First-principles data

(11$\bar{2}$0)-oriented RuMo$_4$ surface in R$\bar{3}$m | DFT-r2SCAN | specific surface energy: 2.82 J m-2
rock-salt HfC | DFT-r2SCAN | phonon-limited resistivity at 300 K along the most conductive direction (r2SCAN): 12.98 micro-ohm cm | r2SCAN electrical resistivity anisotropy ratio (max/min): 1.00 | phonon contribution to the resistivity at 77 K (Ziman formula, r2SCAN meta-GGA): 0.96 micro-ohm cm | temperature coefficient of the phonon-limited resistivity at 300 K in r2SCAN: 0.509 % per K | Drude relaxation time at 300 K (r2SCAN): 27.9 fs | r2SCAN plasma frequency: 3.67 eV
TiTaN in P3m1 | DFT-r2SCAN | imaginary part of the interband dielectric function averaged over 800–2500 nm: 37.3 | volume-normalized absorption cross-section of a small spherical particle in water, averaged over λ = 700–1350 nm: 5.0 μm² per μm³ | volume-normalized absorption cross-section of a small spherical particle in water, averaged over λ = 400–700 nm: 13.7 μm² per μm³
OsCoS$_4$ in P2$_1$/c | DFT (LDA) | TD-DFT reflectivity R at λ = 58.4 nm: 33.2 % | TD-DFT reflectivity R at λ = 30.4 nm: 0.71 % | TD-DFT optical penetration depth δ$_p$ at λ = 58.4 nm: 7.1 nm | TD-DFT optical penetration depth δ$_p$ at λ = 30.4 nm: 42.2 nm